Computed values

Calculations on an excess hydrogen atom in a-Ti42Si8N50 (in one cell, at the highest saddle of the easiest endless path, with nearby atoms N 1.24, Ti 1.89, Ti 1.91, Ti 1.95 Å away, without zero-point energy) with PBEsol on rescaled r²SCAN geometries (remark: not checked against measurements; for H in metallic glasses such barriers are mostly above the measured ones; a learned potential made the glass) yield an energy barrier to permeation per permeating atom measured from gas-phase H2 of 1.26 eV and a diffusion energy barrier of 1.64 eV.
With RPBE on rescaled r²SCAN geometries, we obtain for an extra O atom in amorphous Ta50Si20N30 (in one cell, at the highest saddle of the easiest endless path, with nearby atoms Si 1.75, Ta 2.05, Ta 2.19, Ta 2.21 Å away, without zero-point energy) (remark: not checked against measurements; for H in metallic glasses such barriers are mostly above the measured ones; a learned potential made the glass) an activation energy for permeation per atom relative to triplet O2 gas of -0.63 eV and a diffusion energy barrier of 2.26 eV.
Calculations on an extra O atom in amorphous Al60Ti40 (mean over cells, without zero-point energy) with PBEsol on rescaled r²SCAN geometries (remark: not checked against measurements; for H in metallic glasses such barriers are mostly above the measured ones; a learned potential made the glass) yield an activation energy for permeation per atom relative to triplet O2 gas of -3.03 eV and a diffusion energy barrier of 1.82 eV.
With r2SCAN, we obtain for an excess fluorine atom in a-Mo2C (in one cell, at the highest saddle of the easiest endless path, with nearby atoms Mo 2.09, Mo 2.16, Mo 2.20, Mo 2.44, Mo 2.55 Å away, without zero-point energy) (remark: not checked against measurements; for H in metallic glasses such barriers are mostly above the measured ones; a learned potential made the glass) an energy barrier to permeation per permeating atom measured from gas-phase F2 of 0.10 eV and a diffusion energy barrier of 2.24 eV.
Calculations on an excess oxygen atom in a-Ru50Ta50 (in one cell, at the highest saddle of the easiest endless path, with nearby atoms Ta 2.00, Ta 2.04, Ru 2.10 Å away, without zero-point energy) with RPBE on rescaled r²SCAN geometries (remark: not checked against measurements; for H in metallic glasses such barriers are mostly above the measured ones; a learned potential made the glass) yield an activation energy for permeation per atom relative to triplet O2 gas of -1.22 eV and a diffusion energy barrier of 1.60 eV.
Calculations on an excess oxygen atom in a-Ta36Si14N50 (average over simulation cells, zero-point energy not included) with RPBE on rescaled r²SCAN geometries (remark: not checked against measurements; one hop may have a higher saddle; the chain of hops may not join up in DFT; a cell of the glass isn't fully settled; leaves out a cell with no converged saddle; for H in metallic glasses such barriers are mostly above the measured ones; a learned potential made the glass) yield an activation energy for permeation per atom relative to triplet O2 gas of -1.08 eV.
Calculations on an excess oxygen atom in a-Ir45Ta55 (in one cell, at the highest saddle of the easiest endless path, with nearby atoms Ta 1.96, Ta 2.00, Ta 2.01, Ir 2.19 Å away, without zero-point energy) with r2SCAN (remark: not checked against measurements; for H in metallic glasses such barriers are mostly above the measured ones; a learned potential made the glass) yield an activation energy for permeation per atom relative to triplet O2 gas of -1.53 eV and a diffusion energy barrier of 2.49 eV.
With PBEsol on rescaled r²SCAN geometries, we obtain for an excess chlorine atom in a-Ta4N5 (average over simulation cells, zero-point energy not included) (remark: not checked against measurements; an unconverged hop may be higher; leaves out a cell with no converged saddle; for H in metallic glasses such barriers are mostly above the measured ones; a learned potential made the glass) an energy barrier to permeation per permeating atom measured from gas-phase Cl2 of 2.56 eV.
With r2SCAN, we obtain for an excess carbon atom in a-TaN (in one cell, at the highest saddle of the easiest endless path, with nearby atoms N 1.37, Ta 2.04, Ta 2.26, Ta 2.27 Å away, without zero-point energy) (remark: not checked against measurements; for H in metallic glasses such barriers are mostly above the measured ones; a learned potential made the glass) an activation energy of permeation (per atom, from diamond) of 3.59 eV and a diffusion energy barrier of 3.79 eV.
Calculations on an excess carbon atom in a-Ta4N5 (average over simulation cells, zero-point energy not included) with r2SCAN (remark: not checked against measurements; for H in metallic glasses such barriers are mostly above the measured ones; a learned potential made the glass) yield an activation energy of permeation (per atom, from diamond) of 3.51 eV.
With r2SCAN, we obtain for an excess carbon atom in a-WSi2 (in one cell, at the highest saddle of the easiest endless path, with nearby atoms Si 1.84, Si 1.85, Si 1.89, Si 2.33, W 2.58 Å away, without zero-point energy) (remark: not checked against measurements; for H in metallic glasses such barriers are mostly above the measured ones; a learned potential made the glass) an activation energy of permeation (per atom, from diamond) of 2.36 eV and a diffusion energy barrier of 1.92 eV.
With PBEsol on rescaled r²SCAN geometries, we obtain for an excess chlorine atom in a-Ru50Ta50 (in one cell, at the highest saddle of the easiest endless path, with nearby atoms Ru 2.24, Ta 2.32, Ta 2.36, Ta 2.37, Ru 2.68, Ta 2.92 Å away, without zero-point energy) (remark: not checked against measurements; an unconverged hop may be higher; for H in metallic glasses such barriers are mostly above the measured ones; a learned potential made the glass) an energy barrier to permeation per permeating atom measured from gas-phase Cl2 of 2.59 eV.